{"formula": "Nb₁₈Ga₁₁Bi", "sg": "C2", "xc": "r2SCAN", "total magnetic moment per atom [μB per atom]": 0.00}
{"formula": "Co₃Ni₅", "sg": "P2/m", "xc": "r2SCAN", "equilibrium crystal shape (ECS) elongation": 1.01, "flatness of the Wulff construction": 1.02, "weighted surface energy of the Wulff shape [J/m²]": 2.34, "5 nm particle formation energy [eV per atom]": 0.199, "Wulff shape sphericity Ψ": 0.92}
{"formula": "LiZrSb", "sg": "P4/nmm", "xc": "r²SCAN+rVV10", "bulk modulus B_0 [GPa]": 76}
{"formula": "NaLaCu₂P₂", "sg": "P-3m1", "xc": "r²SCAN+rVV10", "total magnetic moment per atom [μB per atom]": 0.00}